Simulation summary

Compound, Space group, System, Functional, Remark, Result
Ru2 Si1, "Pnma, no. 62", stoichiometric composition, r2SCAN + transition-state theory with r2SCAN vibrations, this method missed its lab check on diffusion in compounds; a lower path may exist, "local Arrhenius slope at 300 °C, as an activation energy, of the net-transport (not tracer) diffusivity of Ru in the b direction 3.00 eV; log10 D_Ru (cm²/s) at 100 °C, ∥ b, net transport, not tracer -41.3; log10 D_Ru (cm²/s) at 300 °C, ∥ b, net transport, not tracer -27.1; log10 D_Ru (cm²/s) at 400 °C, ∥ b, net transport, not tracer -23.2; pre-exponential factor of the net-transport (non-tracer) diffusion coefficient of Ru along the b axis 0.2 cm²/s; b-axis diffusion activation volume of Ru for net transport, not tracer diffusion 0.88 atomic volumes"
Al3 Ru2, "I4/mmm, no. 139", 0.2 at.% Al-rich, RPBE + transition-state theory with r2SCAN vibrations, the same calculation in r2SCAN missed its lab check on diffusion in compounds; uses lower magnetic states in which it wasn't relaxed; a lower path may exist, "activation energy for net-transport (non-tracer) diffusion of Ru in the basal plane at 300 °C 2.81 eV; log10[D_Ru (cm² s⁻¹)] for net mass transport, not tracer diffusion, at 100 °C, ⊥ c -42.5; log10[D_Ru (cm² s⁻¹)] for net mass transport, not tracer diffusion, at 300 °C, ⊥ c -29.5; log10[D_Ru (cm² s⁻¹)] for net mass transport, not tracer diffusion, at 400 °C, ⊥ c -25.8"